First-principles data

transition-state theory on rev-vdW-DF2//r²SCAN+rVV10 run on Co native oxide surface model: wurtzite CoO(0001), 5.7 OH/nm², all bridging, reaction Ru(tmm)(CO)3 → C7H5O3Ru* + H* (by C-H scission, and then H2O leaves to the gas, taking the surface's OH with it; Ru(tmm)(CO)3 = tricarbonyl(trimethylenemethane)ruthenium), 10 Pa gas pressure, 1.40 nm² cell (remark: this method missed its lab check on sticking probabilities; a lower path may exist; an upper limit; this method nearly closes the oxide's gap; with estimated vibrations) finished: log10 of the site-normalised net rate (s⁻¹) at 150 °C, parallel reactions not considered = -7.8, log10 of the site-normalised net rate (s⁻¹) at 250 °C, parallel reactions not considered = -5.8, log10 of the site-normalised net rate (s⁻¹) at 350 °C, parallel reactions not considered = -4.4, log10 of the site-normalised net rate (s⁻¹) at 450 °C, parallel reactions not considered = -3.5